| Crystal | Symmetry | Case | Theory | Remark | Result |
|---|---|---|---|---|---|
| α-cristobalite SiO2(101) surface with 4.9 single silanol groups/nm² | - | reaction O-AlEt2* + N2H4 → O-AlEt(NHNH2)* + C2H6 (co-reactant's ligand exchange; following O-H* + AlEt3 → O-AlEt2* + C2H6; the grafted Al is bonded to one O and one OH of the surface), simulation cell of area 1.63 nm² | r2SCAN+rVV10 | - | transition-state ν_imag (lower bound) 847 1/cm |
| unpassivated a-Al2O3 | - | one impact of a neutral 15 eV Ar atom, normal incidence, impact parameters 0.79 Å to O (0.6 Å deep) and 0.88 Å to Al (1.2 Å deep), slab at 0 K, depth measured from the topmost host atom, positive inward | r2SCAN molecular dynamics | one trajectory, not a mean; a learned potential made the glass | nearest-neighbor distance of the projectile at t = 1.3 fs 3.38 Å; nearest-neighbor distance of the projectile at t = 8.9 fs 2.75 Å; nearest-neighbor distance of the projectile at t = 16.7 fs 2.17 Å; nearest-neighbor distance of the projectile at t = 25.4 fs 1.86 Å; nearest-neighbor distance of the projectile at t = 34.2 fs 1.76 Å; nearest-neighbor distance of the projectile at t = 46.5 fs 2.12 Å |
| rutile SnO2 | P42/mnm | zinc on the tin site (ZnSn), charge 0, spin 1, about C2v symmetry, nucleus: Sn with 6 O at 2.01 to 2.14 Å, 2.14 Å from the atom with the most spin, mean of 2 alike | DD-PBE0 on HSE06 geometries | a lower, rearranged state exists | net unpaired spin inside the atomic Voronoi polyhedron -0.006 electrons |
| gas-phase dissociative electron attachment e⁻ + ScH(iPr)2 → Sc(iPr)2 + H⁻ | - | - | CCSD(T)//ωB97X-D3(BJ) | not checked against measurements | thermodynamic threshold (T = 0 K) 2.59 eV |
| near-interface O dangling bond bonded to three Hf for a-HfO2 on 1L-MoS2 | - | 1.4 Å into the amorphous HfO2 from interface 2, total charge 0, reaction: O-H + H′2 → O-H′ + HH′ | HISS | one path at one site in one model; not checked against measurements | energy of the final state relative to the initial state 0.00 eV |
| MoC | P-6m2 | platinum on the molybdenum site (PtMo) | r²SCAN | - | Pt Bader charge 0.09 e; magnetic moment on the Pt atom 0 μB; V_rel 0.8 Å3; minimum Pt-C distance 2.26 Å; minimum Pt-Mo distance 2.81 Å |
| amorphous In-Ga-Zn oxide (In:Ga:Zn = 1:2:1) | - | O atom (bonded to 1 In and 3 Ga; 3.15 Å from the defect) at interstitial H (charge +1; as a hydroxyl; nearest metals Ga at 2.3 Å, In at 2.6 Å, Ga at 2.8 Å, Ga at 2.8 Å and Ga at 2.9 Å) | HSE06 on r2SCAN geometries | such values missed their lab check; a learned potential made the glass | ¹⁷O NMR quadrupolar coupling parameter C_Q 2.54 MHz |
| Ar at the Σ5 symmetric tilt grain boundary on the (310) plane with [001] tilt axis in fcc Cu | - | 1 solute atom per 0.81 nm² | GGA-PBEsol | only its sign in r2SCAN was checked against measurements | Rice-Wang ΔW_sep per solute, no solute migration to a better surface site after cleavage (< 0 embrittling) -3.63 eV |
| Pt(CH3)2(CO) adsorbed on Pt(111) | - | - | optB88-vdW//rev-vdW-DF2 | the same calculation in rev-vdW-DF2 missed its lab check | E_f (vs. Pt(s), CH4(g), H2O(g), H2(g)) 2.29 eV |
| monoclinic Ga2O3 | - | complex of a gallium vacancy and magnesium on the gallium site (VGa–MgGa), Ga sites: CN = 4 to O, d_avg = 1.84 Å, and CN = 4 to O, d_avg = 1.84 Å, M = 1 μB (q = +1), 2 μB (q = 0), metastable at q = 0 | r²SCAN | the same atoms are lower as another defect; one charge is never the lowest (negative U); the pair isn't bound at some charges; the host also self-traps holes; from an extrapolated curve; such barriers missed their lab check, and real ones can be far lower | classical hole capture barrier at charge 0 from the configuration coordinate diagram 0.55 eV; Marcus barrier for valence-band hole capture by the 0 charge state 0.65 eV |
| TiC | Fm-3m | nitrogen trapped by the carbon vacancy, N in 6-fold Ti coordination | r²SCAN | - | N Bader charge -1.69 e; N Bader volume 11.6 Å3 |
| amorphous In-Ga-O with In:Ga = 1:2 | - | O atom (of a hydroxyl; neighbours Ga at 1.88 Å (which has 4 O), Ga at 1.91 Å (5 O); H at 0.984 Å; 0.98 Å from the defect) at interstitial H (charge +1; as a hydroxyl; nearest metals Ga at 2.6 Å, Ga at 2.6 Å, Ga at 2.7 Å, Ga at 3.1 Å and In at 3.3 Å), broadened by 1 eV, energy scale aligned to the experimental peak of ZnO | r2SCAN with a full core hole | such values missed their lab check; a learned potential made the glass; includes a lasting rearrangement of the glass | E_onset (O K-edge, σ = 0.25 Mb) 534.37 eV; O K-edge absorption centroid position in the 528–548 eV window 539.72 eV; O K-edge XAS peak position (only peak) 538.2 eV |
| reaction Ta((CH3)3CN)(N(CH3)2)* → Ta(N(CH3)2)* + (CH3)3CN* on Al-terminated Al3Ta(110) precovered with 17.2 Al per nm² | - | A = 1.4 nm² | harmonic transition-state theory on rev-vdW-DF2 | this method missed its lab check on clean surfaces' barriers; the surface itself rearranges; the barrier may be too high, as the path starts above the reactants' lowest state; the saddle has no imaginary mode on a rigid slab; a lower path, on which other bonds change too, may exist | lg(k_fwd/s⁻¹) at 200 °C 4.0; lg(k_fwd/s⁻¹) at 300 °C 5.5; lg(k_fwd/s⁻¹) at 400 °C 6.5 |
| IrSi | Pnma | germanium diffusion by exchange with a vacancy, replacing silicon, paired with a silicon vacancy, b the shortest and c the longest axis | RPBE on r2SCAN geometries | the same calculation in r2SCAN missed its lab check | diffusion activation energy at constant vacancy concentration 1.13 eV |
| β-Si3N4(0001) with 6.0 NH2 and 6.0 NH per nm² | - | reaction N-Ti(NH2)2(NMe2)* + NH3 → N-Ti(NH2)3* + HNMe2 (co-reactant's ligand exchange; following N-H* + Ti(NMe2)4 → N-Ti(NMe2)3* + HNMe2 and then N-Ti(NMe2)3* + NH3 → N-Ti(NH2)(NMe2)2* + HNMe2 and then N-Ti(NH2)(NMe2)2* + NH3 → N-Ti(NH2)2(NMe2)* + HNMe2; the grafted Ti is bonded to one NH of the surface), 1.50 nm² cell | transition-state theory on rev-vdW-DF2//r2SCAN+rVV10 | r2SCAN+rVV10 missed its lab check on barriers | lg(k/s⁻¹) for passage over the barrier from the adsorbed state at 300 °C 5.7; lg(k/s⁻¹) for passage over the barrier from the adsorbed state at 400 °C 6.8 |
| WC | P-6m2 | Au migration by the vacancy mechanism, on C's site, paired with a vacancy of C, rich limits set by the pure elements or spontaneous vacancies, ignoring other compounds | r²SCAN | this method missed its lab check; an upper bound; diffusion in real samples may be far faster | Q with thermal equilibrium vacancies (W-rich limit) 5.47 eV; Q with thermal equilibrium vacancies (C-rich limit) 5.94 eV |